Calculated properties

- zirconium nitride fluoride (ZrNF) [P4/nmm]: HSE06 (remark: doubtful: it includes the strain energy of another functional's geometry) total energy with respect to the F-43m-ordered phase -154.1 meV/atom
- lithium zinc nitride (LiZnN) [P4/nmm]: PBE total energy with respect to the F-43m-ordered phase 86.51 meV/atom